Calculations on Ta2RuPt (I4/mmm) with DFT-r2SCAN yield a shortest Ta–Pt bond length of 2.80 Å and a shortest Ta–Ru bond length of 2.80 Å.